Computed values

| Crystal | Symmetry | Functional | Computed minimum direct band gap [eV] | Computed band gap with SOC [eV] |
|---|---|---|---|---|
| C$_{13}$H$_{11}$ClO$_{3}$S | P$\bar{1}$ | DFT-HSE06 | 4.52 | 4.48 |